Computed values

| crystal | system | functional | remark | areal density of contacts from the film's N to the electrode's Ta [per nm²] | shortest length of contacts from the film's N to the electrode's Ta [Å] | mean length of contacts from the film's N to the electrode's Ta [Å] | areal density of contacts from the film's Al to the electrode's Ta [per nm²] | shortest length of contacts from the film's Al to the electrode's Ta [Å] | mean length of contacts from the film's Al to the electrode's Ta [Å] |
|---|---|---|---|---|---|---|---|---|---|
| (0001)-oriented wurtzite Al0.86B0.14N between short-circuited tantalum-terminated TaN(111) electrodes | 8 cation planes thick, ordered alloy with zigzag chains of the rarer cation, rock-salt TaN strained to fit the film, single domain, at the interface that the polarization points toward | r2SCAN+rVV10 | not checked against measurements; an interface reacted; the film reconstructed here | 5.4 | 2.11 | 2.14 | 25.1 | 2.65 | 2.98 |